Calculated properties

Crystal & Space group & Theory & Result \\
\hline
Sr2RuSnO6 & P4/mbm & PBEsol & density ρ 6.521 g/cm3; ⟨d$_{NN}$⟩ 2.115 Å; cell parameter a 5.519 Å; cell parameter along the c axis 8.211 Å \\
SnHfSr$_2$O$_6$ & P4/mmm, #123 & PBE & density ρ 6.725 g/cm3; ⟨d$_{NN}$⟩ 2.226 Å; cell parameter a 4.135 Å; cell parameter along the c axis 8.211 Å; ⟨d⟩ from the Sn site to its 6 NNs 2.060 Å \\